Calculated properties

According to r2SCAN+rVV10, Rb$_2$K$_3$TlBr$_6$ (space group C2/m) has an average QTAIM atomic volume of Rb of 29.0 Å3, an average QTAIM atomic volume of K of 22.1 Å3, an average QTAIM atomic volume of Tl of 34.3 Å3 and an average QTAIM atomic volume of Br of 46.8 Å3.
At the r2SCAN+rVV10 level, La3RhSe2 (space group I4/mmm) shows an average QTAIM atomic volume of La of 23.0 Å3, an average QTAIM atomic volume of Rh of 32.2 Å3 and an average QTAIM atomic volume of Se of 32.8 Å3.
At the r²SCAN level, Sc$_3$Ni$_2$PdGa$_3$ (space group P-62m) shows an average QTAIM atomic volume of Sc of 10.9 Å3, an average QTAIM atomic volume of Ni of 18.9 Å3, an average QTAIM atomic volume of Pd of 20.1 Å3 and an average QTAIM atomic volume of Ga of 17.9 Å3.
According to r²SCAN, VCo5Al4 (space group P4/mmm) has an average QTAIM atomic volume of V of 9.5 Å3, an average QTAIM atomic volume of Co of 17.0 Å3 and an average QTAIM atomic volume of Al of 5.3 Å3.
At the r²SCAN level, La$_6$Al$_2$C (space group Fm-3m) shows an average QTAIM atomic volume of La of 27.8 Å3, an average QTAIM atomic volume of Al of 40.9 Å3 and an average QTAIM atomic volume of C of 15.2 Å3.
At the r²SCAN level, Ba2SrTi3O9 (space group Cmm2) shows an average QTAIM atomic volume of Ba of 20.2 Å3, an average QTAIM atomic volume of Sr of 15.8 Å3, an average QTAIM atomic volume of Ti of 6.9 Å3 and an average QTAIM atomic volume of O of 12.4 Å3.
At the r2SCAN+U+rVV10 level, RbCu$_2$MnCl$_8$ (space group P-1) shows an average QTAIM atomic volume of Rb of 28.2 Å3, an average QTAIM atomic volume of Cu of 11.2 Å3, an average QTAIM atomic volume of Mn of 9.4 Å3 and an average QTAIM atomic volume of Cl of 28.5 Å3.
According to r²SCAN, Li7Sn3 (space group P21/m) has an average QTAIM atomic volume of Li of 4.0 Å3 and an average QTAIM atomic volume of Sn of 51.3 Å3.